Simulation summary

formula; symmetry; theory; result
cubic perovskite PbMoO₃; -; r²SCAN; bulk modulus 195 GPa
NbGaSi; Cmcm; GGA-PBEsol; resistivity at 300 K 16.5 μΩ cm